DFT results

cubic YScFe$_{4}$ (space group F$\bar{4}$3m) by DFT (r2SCAN) => mean Bader charge on yttrium atoms 1.42 e, mean Bader charge on scandium atoms 1.39 e, mean Bader charge on iron atoms -0.70 e
orthorhombic Au$_{2}$(SeO$_{3}$)$_{2}$(SeO$_{4}$) (space group Cmc2$_{1}$) by r2SCAN+rVV10 => mean Bader charge on gold atoms 1.33 e, mean Bader charge on selenium atoms 2.37 e, mean Bader charge on oxygen atoms -0.98 e
LaPt4Bi (space group F-43m) by DFT (r2SCAN) => mean Bader charge on lanthanum atoms 1.64 e, mean Bader charge on platinum atoms -0.54 e, mean Bader charge on bismuth atoms 0.52 e
monoclinic copper antimony diselenide (space group Pm) by r2SCAN+rVV10 => mean Bader charge on copper atoms 0.41 e, mean Bader charge on antimony atoms 0.91 e, mean Bader charge on selenium atoms -0.66 e
MgPd14Pt (space group P4/mmm) by DFT (r2SCAN) => mean Bader charge on magnesium atoms 1.62 e, mean Bader charge on palladium atoms -0.10 e, mean Bader charge on platinum atoms -0.23 e
Cu2ZrSe2S (space group C2/m) by DFT (r2SCAN) => mean Bader charge on copper atoms 0.37 e, mean Bader charge on zirconium atoms 1.98 e, mean Bader charge on selenium atoms -0.84 e, mean Bader charge on sulfur atoms -1.03 e
tetragonal Y$_{5}$Ga$_{2}$Al (space group I4/mcm) by DFT (r2SCAN) => mean Bader charge on yttrium atoms 1.37 e, mean Bader charge on gallium atoms -2.07 e, mean Bader charge on aluminum atoms -2.66 e
hexagonal PuIr$_{6}$Si$_{4}$ (space group P$\bar{6}$m2) by DFT (r2SCAN) => mean Bader charge on plutonium atoms 1.60 e, mean Bader charge on iridium atoms -1.05 e, mean Bader charge on silicon atoms 1.18 e
trigonal Ta$_{3}$VGe$_{2}$C$_{2}$ (space group P3m1) by DFT (r2SCAN) => mean Bader charge on tantalum atoms 1.49 e, mean Bader charge on vanadium atoms 1.27 e, mean Bader charge on germanium atoms -0.92 e, mean Bader charge on carbon atoms -1.95 e
Ni4Rh4Pt (space group I4/mmm) by DFT (r2SCAN) => mean Bader charge on nickel atoms 0.24 e, mean Bader charge on rhodium atoms -0.10 e, mean Bader charge on platinum atoms -0.56 e
orthorhombic Ba$_{2}$Pb (space group Pnma) by DFT (r2SCAN) => mean Bader charge on barium atoms 1.10 e, mean Bader charge on lead atoms -2.20 e
Na4Ca2GeAs4 (space group Cc) by r2SCAN+rVV10 => mean Bader charge on sodium atoms 0.81 e, mean Bader charge on calcium atoms 1.41 e, mean Bader charge on germanium atoms 0.35 e, mean Bader charge on arsenic atoms -1.61 e
tetragonal AgIn$_{12}$Bi$_{3}$ (space group P4/mmm) by DFT (r2SCAN) => mean Bader charge on silver atoms -0.29 e, mean Bader charge on indium atoms 0.10 e, mean Bader charge on bismuth atoms -0.30 e
monoclinic RaPb$_{5}$S$_{6}$ (space group C2/m) by r2SCAN+rVV10 => mean Bader charge on radium atoms 1.49 e, mean Bader charge on lead atoms 1.04 e, mean Bader charge on sulfur atoms -1.12 e
triclinic TiSe$_{2}$I$_{2}$ (space group P$\bar{1}$) by r2SCAN+rVV10 => mean Bader charge on titanium atoms 1.64 e, mean Bader charge on selenium atoms -0.34 e, mean Bader charge on iodine atoms -0.47 e
monoclinic TaS$_{5}$ (space group P2$_{1}$/m) by r2SCAN+rVV10 => mean Bader charge on tantalum atoms 2.06 e, mean Bader charge on sulfur atoms -0.41 e
monoclinic Ti$_{5}$Ta$_{2}$Mo$_{5}$ (space group C2/m) by DFT (r2SCAN) => mean Bader charge on titanium atoms 1.03 e, mean Bader charge on tantalum atoms -0.46 e, mean Bader charge on molybdenum atoms -0.85 e
orthorhombic YRhAs (space group Pnma) by DFT (r2SCAN) => mean Bader charge on yttrium atoms 1.68 e, mean Bader charge on rhodium atoms -0.75 e, mean Bader charge on arsenic atoms -0.93 e
rhombohedral Cs$_{2}$Pb(OH)$_{6}$ (space group R$\bar{3}$) by DFT (r2SCAN) => mean Bader charge on cesium atoms 0.88 e, mean Bader charge on lead atoms 2.16 e, mean Bader charge on oxygen atoms -1.22 e, mean Bader charge on hydrogen atoms 0.57 e
Y3Pd2Cu4 (space group C2/m) by DFT (r2SCAN) => mean Bader charge on yttrium atoms 1.73 e, mean Bader charge on palladium atoms -1.29 e, mean Bader charge on copper atoms -0.65 e
RhSbO4 (space group Imma) by DFT (r2SCAN) => mean Bader charge on rhodium atoms 1.37 e, mean Bader charge on antimony atoms 2.88 e, mean Bader charge on oxygen atoms -1.06 e
cubic YRhPtIn (space group F$\bar{4}$3m) by DFT (r2SCAN) => mean Bader charge on yttrium atoms 1.72 e, mean Bader charge on rhodium atoms -0.88 e, mean Bader charge on platinum atoms -1.36 e, mean Bader charge on indium atoms 0.52 e
hexagonal Sc$_{3}$Ag$_{2}$In$_{3}$ (space group P$\bar{6}$2m) by DFT (r2SCAN) => mean Bader charge on scandium atoms 1.51 e, mean Bader charge on silver atoms -1.34 e, mean Bader charge on indium atoms -0.62 e
orthorhombic Sc$_{4}$SnBiO (space group Cmcm) by DFT (r2SCAN) => mean Bader charge on scandium atoms 1.44 e, mean Bader charge on tin atoms -2.27 e, mean Bader charge on bismuth atoms -1.96 e, mean Bader charge on oxygen atoms -1.52 e